Calculations on Ag2CdGeTe4 (I-42m) with HSE06 hybrid DFT yield a frequency of the most intense IR-active phonon with the HSE06 hybrid functional of 214 1/cm, an IR intensity of the strongest mode (HSE06) of 265 km/mol per formula unit, a volume-normalised total infrared band strength at the HSE06 level of 3.06 km/mol per Å³, a HSE06-calculated ratio of the strongest infrared line's strength to the summed strength of all lines of 33 % and a HSE06 maximum zone-center phonon frequency without the non-analytical term correction of 230 1/cm.
With HSE06 hybrid DFT, we obtain for Ca4HfSi4O14·5H2O (P1) a frequency of the most intense IR-active phonon with the HSE06 hybrid functional of 3220 1/cm, an IR intensity of the strongest mode (HSE06) of 3361 km/mol per formula unit, a volume-normalised total infrared band strength at the HSE06 level of 88.15 km/mol per Å³, a HSE06-calculated ratio of the strongest infrared line's strength to the summed strength of all lines of 10 % and a HSE06 maximum zone-center phonon frequency without the non-analytical term correction of 3773 1/cm.